## ferroelectric orthorhombic hafnium(IV) oxide, magnesium–titanium complex (Mg_Hf–Ti_Hf), q = -1, S = 1/2, approximately C1 symmetry
PBEsol on HSE06 geometries results
remark: this charge is never the stable one; the electron may be partly the host's own
total spin population on the Hf atoms: -0.02 electrons
total spin population on the Mg atoms: 0.00 electrons
total spin population on the O atoms: 1.03 electrons
total spin population on the Ti atoms: 0.00 electrons